Relaxed structures from a DFT study of Ti on Hf's site next to Y on Zr's site in HfZrO4 (Pc); polar orthorhombic phase, Hf and Zr in alternate (001) planes

They can include metastable forms, forms that only their symmetry keeps from distorting, and reference structures, such as a clean host or a free molecule. Many lattices were held, and may come from another functional. Learned potentials proposed many of the starting structures, and made any amorphous part.

A supercell with the defect (23 Hf, 96 O, 1 Ti, 1 Y and 23 Zr atoms, charge -1), relaxed in r2SCAN:
144
Lattice="-5.2731 -10.1022 5.0861 -5.25 5.0511 -10.1482 5.2808 -5.0511 -10.1641" pbc="T T T"
Zr -0.111 -1.151 -17.817
O -1.383 -4.856 -16.486
O -1.368 0.195 -16.523
O -0.696 -2.188 -15.962
Hf -2.423 -1.166 -15.252
Ti -4.999 -8.856 -15.197
Hf -2.429 -6.216 -15.228
Hf 0.199 -3.865 -15.241
O -3.753 -5.172 -13.991
O -1.155 -4.865 -13.965
O -3.811 -0.189 -13.968
O -1.183 0.196 -13.978
O -4.51 -8.061 -13.571
O -1.929 -7.219 -13.425
O -4.561 -2.874 -13.416
O 0.71 -2.871 -13.438
O -1.918 -2.155 -13.438
Zr -2.759 -8.951 -12.716
Y -5.351 -6.268 -12.651
Zr -0.132 -6.236 -12.695
Zr 2.504 -3.874 -12.699
Zr -2.756 -3.847 -12.676
Zr -0.132 -1.18 -12.697
Zr -2.781 1.191 -12.691
O 3.824 -4.916 -11.476
O -4.008 -10.293 -11.404
O -1.385 -9.918 -11.402
O 1.224 -5.24 -11.414
O -1.372 -4.852 -11.409
O -4.027 -0.164 -11.405
O -1.39 0.199 -11.416
O -3.95 -5.162 -11.344
O -3.391 -7.858 -10.949
O -0.727 -7.252 -10.877
O 1.912 -2.855 -10.89
O -3.358 -2.799 -10.876
O -0.716 -2.194 -10.885
O -3.353 2.211 -10.867
O -5.969 -2.178 -10.84
O -6.015 -7.273 -10.713
Hf 0.193 -8.924 -10.162
Hf -2.448 -6.209 -10.163
Hf 2.836 -6.203 -10.178
Hf 0.187 -3.877 -10.163
Hf -2.44 -1.156 -10.155
Hf -2.431 -11.28 -10.149
Hf -5.06 -8.934 -10.135
Hf -5.076 -3.872 -10.133
Hf -5.081 1.177 -10.142
O 4.131 -4.843 -8.983
O -3.803 -10.288 -8.879
O -1.173 -9.922 -8.886
O -3.822 -5.246 -8.854
O 1.45 -5.238 -8.901
O -6.452 -4.856 -8.852
O -1.194 -4.871 -8.89
O -3.826 -0.191 -8.884
O -6.46 0.195 -8.875
O -1.191 0.19 -8.891
O 0.71 -7.929 -8.355
O -1.929 -7.237 -8.357
O 3.345 -7.197 -8.354
O -1.935 -2.169 -8.351
O -1.914 -12.273 -8.333
O -4.547 -7.949 -8.317
O -7.218 -7.191 -8.265
O -4.559 -2.884 -8.321
O 0.674 -2.901 -8.346
O -7.198 -2.164 -8.322
O -4.563 2.156 -8.328
Zr -0.12 -11.299 -7.621
Zr -2.755 -8.929 -7.59
Zr 2.496 -8.898 -7.618
Zr -5.406 -6.242 -7.6
Zr -0.144 -6.239 -7.615
Zr -8.052 -3.865 -7.579
Zr -2.772 -3.867 -7.599
Zr 2.492 -3.865 -7.635
Zr -5.411 -1.182 -7.605
Zr -0.143 -1.191 -7.618
Zr -2.776 1.185 -7.611
O -4.032 -10.293 -6.325
O 1.233 -10.301 -6.335
O -1.384 -9.996 -6.341
O -9.346 -5.174 -6.27
O -4.03 -5.247 -6.309
O 1.231 -5.247 -6.336
O -6.669 -4.863 -6.308
O -1.399 -4.876 -6.326
O -4.032 -0.19 -6.326
O -1.395 0.185 -6.341
O -0.678 -12.427 -5.754
O -3.334 -7.922 -5.774
O 1.913 -7.895 -5.812
O -0.729 -7.275 -5.811
O -5.966 -7.246 -5.766
O -8.624 -2.853 -5.78
O -3.35 -2.857 -5.784
O 1.905 -2.855 -5.801
O -5.981 -2.198 -5.784
O -0.728 -2.207 -5.807
O -3.336 2.19 -5.782
Hf -2.449 -11.298 -5.051
Hf -5.079 -8.935 -5.07
Hf 0.184 -8.943 -5.063
Hf -7.715 -6.226 -5.066
Hf -2.444 -6.231 -5.06
Hf -5.078 -3.88 -5.067
Hf 0.19 -3.874 -5.076
Hf -2.443 -1.17 -5.076
O -3.85 -10.318 -3.81
O -1.256 -9.854 -3.849
O -9.064 -5.313 -3.784
O -3.824 -5.239 -3.798
O -6.45 -4.868 -3.794
O -1.191 -4.868 -3.81
O -3.821 -0.189 -3.808
O -1.189 0.189 -3.832
O -1.997 -12.296 -3.286
O -4.557 -7.946 -3.26
O -7.184 -7.231 -3.256
O -4.569 -2.885 -3.262
O 0.689 -2.878 -3.27
O -1.931 -2.172 -3.279
O -1.94 -7.202 -3.24
Zr -2.761 -8.941 -2.541
Zr -5.401 -6.25 -2.525
Zr -0.147 -6.235 -2.526
Zr -2.774 -3.859 -2.529
Zr -0.153 -1.155 -2.512
O -4.035 -10.298 -1.246
O -1.423 -9.879 -1.202
O -4.039 -5.238 -1.243
O -1.412 -4.862 -1.248
O -3.36 -7.896 -0.717
O -5.988 -7.253 -0.709
O -3.364 -2.847 -0.719
O -0.732 -2.214 -0.723
Hf -2.453 -11.275 0.025
Hf -5.077 -8.934 -0.003
Hf -2.46 -6.229 0.006
O -3.842 -10.291 1.298
O -3.835 -5.234 1.277
O -4.564 -7.928 1.791
